Calculations on molybdenum incorporated on the zinc sublattice in magnesium zinc selenide (MgZnSe2) (P-4m2) (alloy with ordered site occupancies) with r2SCAN+rVV10 with HSE06 band edges (remark: less sure for a partly filled d or f shell; the host's gap may be too narrow) yield a trap level Et − Ev (+2/+1) of 1.04 eV, a trap depth Ec − Et (+2/+1) of 1.90 eV, a trap level Et − Ev (+1/0) of 1.75 eV, a trap depth Ec − Et (+1/0) of 1.19 eV, a trap level Et − Ev (0/-1) of 2.63 eV and a trap depth Ec − Et (0/-1) of 0.32 eV. With r2SCAN, we obtain for C on La's site in hexagonal La2O3 (P-3m1) (net spin 2 μB at charge -3 and 1 μB at charge -4) (remark: the same atoms are lower as another defect; this method missed its lab check) a trap level Et − Ev (-3/-4) of 3.55 eV and a trap depth Ec − Et (-3/-4) of 0.68 eV.